Calculations on BaCoEu2O5 (space group Immm) with r2SCAN+U yield a colour CIELAB (L*) of 42, a colour CIELAB (a*) of 2, a colour CIELAB (b*) of -1 and a colour CIELAB (C*) of 2.
Calculations on manganese thiochromite (MnCr2S4) (space group C2/m) with r2SCAN+SOC yield a magnetic anisotropy constant of 0.069 MJ/m³ and a magnetic anisotropy energy of 0.017 meV per magnetic atom.
With r2SCAN+rVV10 with HSE06 band edges, we obtain for the MnO (100)/PbSe (100) heterojunction (remark: this method missed its lab check) a conduction offset (film less substrate) of 2.37 eV.
With DD-RSH-CAM, we obtain for S vacancy in Cu2Ga2Te3S (space group C2) a transition level above valence band (0/-1) of 0.99 eV, a transition level below conduction band (0/-1) of 0.81 eV, a transition level above valence band (-1/-2) of 1.26 eV and a transition level below conduction band (-1/-2) of 0.55 eV.
With DFT-r2SCAN, we obtain for Ti2IrAu (space group P4/mmm) a slowest magnon speed of 18 km/s.
With DFT-r2SCAN, we obtain for a neutral Ti vacancy in TiSnO4 (space group Cmmm) (Ti-rich) a defect formation energy of 15.14 eV.
With r2SCAN with HSE06 band edges, we obtain for the Ti_Bi defect in monoclinic BIT (site 2a at 0.45 0.25 0.74, in the growth that favours it most) a formation energy with Fermi level at valence band top (charge +1) of -1.00 eV.
Calculations on Ba4PtRh (space group C2/c) with r2SCAN+rVV10 yield a net moment of 0.00 μB/atom.
With DFT-r2SCAN, we obtain for B2IrMo2 (space group P4/mbm) a quadrupole coupling size (Ir) of 100 MHz, a highest NQR line (Ir) of 50.2 MHz and a field gradient Vzz (B) of -0.18 ×10²¹ V/m².
With r2SCAN+rVV10, we obtain for GaMnSe3 (space group Cmc21) a rms displacement along one axis at 298 K (Mn) of 0.106 Å, a rms displacement along one axis at 298 K (Ga) of 0.112 Å and a rms displacement along one axis at 298 K (Se) of 0.110 Å.
With DFT-r2SCAN, we obtain for largely disordered La on amorphous HfSiO4 with 2 O/nm² between them (remark: a learned potential made the glass) a unrelaxed work of separation of 3.417 J/m².
Calculations on SrSc4 (space group I4/mmm) with DFT-r2SCAN (remark: With all its spins parallel, the crystal lies 63 meV per spin above this order in r2SCAN, which is far more than in the model. So its spins don't follow the model, and none of these values can be relied on) yield a Curie Weiss temperature of 340 K.
With r2SCAN+rVV10 shifted to the HSE06 gap, we obtain for OsOCl2 (space group Immm) a refractive index at long wavelengths of 3.42 and a refractive index at 589 nm of 3.73.
Calculations on the 197Au Mössbauer spectrum of AuIn3La (space group I4mm) with DFT-r2SCAN yield a quadrupole splitting (Au) of -0.50 mm/s, a field gradient Vzz (Au) of -4.71 ×10²¹ V/m² and a field gradient's asymmetry (Au) of 0.00.
Calculations on PtRu3Si4Y2 (space group P-4m2) with DFT-r2SCAN yield a field gradient Vzz (Pt) of 0.85 ×10²¹ V/m² and a field gradient's asymmetry (Pt) of 0.00.
With r2SCAN+U, we obtain for MnO6RhSb (space group C2/c) an electrons per atom (filled shells, Sb 5p) of 1.0, a band centre from the Fermi level (filled shells, Sb 5p) of -5.88 eV, an electrons per atom (filled shells, O 2p) of 4.9 and a band centre from the Fermi level (filled shells, O 2p) of -3.83 eV.